Computed values

Compound & Space group & Functional & Remark & Enthalpy of formation [eV per atom] \\
\hline
In2GaAlO6 & P-6m2 & PBE+D3(BJ) & doubtful: it includes the strain energy of another functional's geometry & -2.02 \\